Calculated properties

We ran DFT (r2SCAN) on an O atom (bonded to 2 In, 1 Ga and 1 Zn; to 1 In, 1 Ga and 1 Zn without the defect; 3.45 Å from the defect) at interstitial H (charge -1; as H on metal; nearest metals In at 1.7 Å, Zn at 2.7 Å, In at 2.7 Å, Zn at 3.9 Å and Ga at 3.9 Å) in low-density amorphous InGaZnO4 (5.53 g/cm³) (remark: not checked against measurements; a learned potential made the glass; usually not the lowest form at this charge; includes a lasting rearrangement of the glass; without the cell's charged background, about 0.2 eV higher per unit of positive charge; with the core hole its sign may differ) and found that its initial-state O 1s binding-energy shift (relative to its element's mean in the defect-free film) is -0.06 eV and its initial-state O 1s binding-energy shift (relative to the same atom without the defect) is 0.33 eV.